DFT results

a switching path (energies and Berry phases in r2SCAN+rVV10) run on ordered Mg0.8Cd0.2Se (space group P3m1, no. 156) finished: intrinsic coercive electric field E_c = 21.8 MV/cm